amorphous InGaZnO4, O atom (bonded to 1 In and 3 Zn; 2.32 Å from the defect) at an O vacancy holding one H (charge -1; as H on metal; the missing O was bonded to 1 In and 3 Zn; nearest metals In at 1.4 Å, Zn at 2.2 Å, Zn at 2.4 Å, Zn at 3.0 Å and In at 3.2 Å) by r2SCAN (remark: such values missed their lab check; a learned potential made the glass; metals trap two of the electrons, and in HSE06 such forms are almost never as stable as charge +1; includes a lasting rearrangement of the glass) -> ¹⁷O quadrupolar coupling constant C_Q -2.53 MHz, asymmetry ηQ of the quadrupole coupling tensor 0.85